amorphous Ga-Zn-O with Ga:Zn = 1:1, Zn atom (bonded to 4 O; 3.75 Å from the defect) at interstitial H (charge +1; as a hydroxyl; nearest metals Ga at 2.3 Å, Ga at 2.3 Å, Zn at 2.4 Å, Ga at 2.7 Å and Zn at 3.0 Å) by HSE06 on r²SCAN geometries (remark: such values missed their lab check; a learned potential made the glass; includes a lasting rearrangement of the glass) => ⁶⁷Zn C_Q 20.5 MHz
amorphous multicomponent oxide with In, Ga and Zn cations in a mole ratio of 2:1:3, Zn atom (bonded to 5 O; 3.46 Å from the defect) at an O vacancy (charge 0; the missing O was bonded to 2 In and 1 Zn; nearest metals Zn at 1.3 Å, In at 2.1 Å, In at 2.2 Å, Ga at 2.9 Å and Ga at 3.0 Å) by HSE06 on r²SCAN geometries (remark: such values missed their lab check; a learned potential made the glass) => ⁶⁷Zn C_Q 17.4 MHz
amorphous Ga-Zn-O with Ga:Zn = 1:5, Zn atom (bonded to 4 O; 2.56 Å from the defect) at an O vacancy (charge 0; the missing O was bonded to 1 Ga and 3 Zn; nearest metals Ga at 1.6 Å, Zn at 1.7 Å, Zn at 2.6 Å, Zn at 2.8 Å and Ga at 3.2 Å) by HSE06 on r²SCAN geometries (remark: such values missed their lab check; a learned potential made the glass) => ⁶⁷Zn C_Q 34.8 MHz
amorphous In-Zn-O with In:Zn = 1:5, Zn atom (bonded to 4 O; 3.21 Å from the defect) at an O vacancy (charge +2; the missing O was bonded to 4 Zn; nearest metals Zn at 2.1 Å, Zn at 2.4 Å, Zn at 2.5 Å, Zn at 3.1 Å and Zn at 3.2 Å) by r²SCAN (remark: such values missed their lab check; a learned potential made the glass; includes a lasting rearrangement of the glass) => ⁶⁷Zn C_Q 24.2 MHz, asymmetry parameter of the nuclear quadrupole interaction 0.56